{"formula": "CaPd5As2", "sg": "Immm", "xc": "r²SCAN", "remark": "metallic, and in good metals electrons carry most of the heat", "κe (Wiedemann–Franz, 300 K) [W m-1 K-1]": 9.9, "B/G": 3.73, "longitudinal speed of sound [km/s]": 4.36, "speed of sound (transverse waves) [km/s]": 1.94, "average speed of sound [km/s]": 2.19, "ΘD [K]": 251, "minimum lattice thermal conductivity κ_min [W m-1 K-1]": 0.68}
{"formula": "CuZr2S4", "sg": "Fd-3m", "xc": "r²SCAN", "remark": "metallic, and in good metals electrons carry most of the heat", "κe (Wiedemann–Franz, 300 K) [W m-1 K-1]": 12, "B/G": 2.86, "longitudinal speed of sound [km/s]": 5.60, "speed of sound (transverse waves) [km/s]": 2.74, "average speed of sound [km/s]": 3.08, "ΘD [K]": 337, "minimum lattice thermal conductivity κ_min [W m-1 K-1]": 0.83}